Formula; Space group; Case; Theory; Remark; Result
Cs5AgBr4; No. 139; (110)-oriented surface, 10.8 Å film; PBEsol; -; ionisation energy 3.61 eV
Zr3S5Te; No. 157; nanosheet, 1 layer; rVV10; -; cleaving energy 0.34 J/m²
Zr2NbAg; -; (110) film, about 7 Å thick, with Li for the outermost Ag; HSE06; -; density of states within about 0.2 eV of the Fermi energy 1.082 states/eV per atom
MgW4Ir5; No. 123; -; HSE06; -; calculated bandgap energy 0.00 eV
Ga8N2AsP3Sb2; No. 5; -; r²SCAN; -; electron effective mass 0.09 m_e
BaCdBiF; No. 129; (100)-oriented surface, 6.9 Å film; r²SCAN; -; calculated E_g (direct) 0.520 eV
Cu3SnO4; No. 107; -; r²SCAN+D3(BJ); -; "density of states within about 0.4 eV of the Fermi energy 0.381 states/eV per atom; spin polarisation in the vicinity of the Fermi level -6.53 %; largest local spin magnetic moment μ_spin 0.603 μB"
YFeIrSi2; No. 119; Mn-for-Fe substitution, 1 in 5; r²SCAN; -; substitution energy -0.52 eV
Zr2Co2Sn; P4/mbm; -; LDA; doubtful: it includes the strain energy of another functional's geometry; E_form -0.43 eV per atom
SrAu4Zn6; No. 187; neutral Zn antisite on the Au site (8-fold site), 33-atom cell; PBEsol; -; density of states within about 0.4 eV of the Fermi energy 0.367 states/eV per atom
Cs2PoI6; Fm-3m; Hf substituting for Po, 1 in 4; r²SCAN; -; "calculated largest spacing between adjacent energy levels near the Fermi level 1.753 eV; calculated electronic gap between occupied and empty levels 1.753 eV"
MnNi4Si6; No. 121; -; r²SCAN; -; volume 13.3 Å³/atom
Cr3Rh4; No. 139; -; r²SCAN+rVV10; -; density of states within about 0.2 eV of the Fermi energy 0.902 states/eV per atom
Cu6MnWSe8; No. 115; neutral Se self-interstitial, 32-atom cell; r²SCAN; -; calculated electronic gap between occupied and empty levels 0.000 eV
ScBi3Se4TeS; No. 8; -; r²SCAN+rVV10; -; calculated bandgap energy 1.06 eV
WRu2Al; P4/mmm; (110) surface, 6.3 Å film; r²SCAN; -; calculated bandgap energy 0.00 eV
YCuAs2; C2/m; -; r²SCAN; -; density of states within about 0.4 eV of the Fermi energy 0.192 states/eV per atom
In2Ga4Te3S3; Cm; -; LDA; -; volume 25.6 Å³/atom
CoPd5; No. 65; -; MEAM (force field); -; "polycrystalline shear modulus in the Voigt-Reuss-Hill approximation 85.30 GPa; E_VRH 228.1 GPa; ν (Hill average) 0.337; polycrystalline P-wave velocity 5.440 km s⁻¹; v_t (polycrystal) 2.698 km s⁻¹; Debye temperature from elastic wave velocities 374.4 K"
Cu2ZnGeTe4; I-42m; Re substituting for Zn, 1 in 4; HSE06; -; calculated electronic gap between occupied and empty levels 0.000 eV
CoAuIn3; No. 156; (11-20)-oriented surface, 6.7 Å film; r²SCAN+rVV10; -; electron work function 4.45 eV
Cd3Se2Te; No. 9; (010)-oriented surface, 11.4 Å film; r²SCAN; -; calculated E_g (direct) 1.551 eV
Ti10Ga6C; P-31m; Ta substituting for Ti (site 1 of 3), 5% Ta; HSE06; -; density of states within about 0.4 eV of the Fermi energy 0.580 states/eV per atom
Hf3Mn2Ir; No. 123; (101)-oriented surface, 12.0 Å film; LDA; -; total magnetic moment per atom 0.33 μ_B/atom